Simulation summary

According to PBE, a CSi₃(112̄0) slab (space group P3m1, #156) (5.1 Å thick) (remark: doubtful: it includes the strain energy of another functional's geometry) has a surface energy of 0.88 J/m².
According to PW91, a ZrNiSi₂(010) slab (space group Pmn2₁, #31) (17.2 Å thick) (remark: doubtful: it includes the strain energy of another functional's geometry) has a surface energy of 2.00 J/m².
According to PET-OMat-S+D3(BJ) (machine-learned potential), a zinc-blende indium antimonide(110) slab (space group F4̄3m, #216) (18.8 Å thick) has a surface energy of 0.53 J/m².
At the SevenNet-0 (machine-learned potential) level, an YScAlN₃(112̄0) slab (space group P3m1, #156) (8.0 Å thick) shows a surface energy of 1.73 J/m².
According to PBE+D3, an Al₂NP(112̄0) slab (space group R3m, #160) (10.3 Å thick) (remark: doubtful: it includes the strain energy of another functional's geometry) has a surface energy of 0.55 J/m².
Experiment gives K (bcc, Im-3m) a mean surface energy of 0.149 J/m². At the SevenNet-l3i5 (machine-learned potential) level, the (111) surface plane of K (potassium) (space group Im3̄m, #229) (9.0 Å thick) shows a surface energy of 0.00 J/m².
According to PBEsol, a MgZrN₂(112̄0) slab (space group R3̄m, #166) (6.4 Å thick) (remark: doubtful: it includes the strain energy of another functional's geometry) has a surface energy of 2.56 J/m².
At the PET-OMat-S (machine-learned potential) level, a fcc calcium(110) slab (17.4 Å thick) shows a surface energy of 0.47 J/m².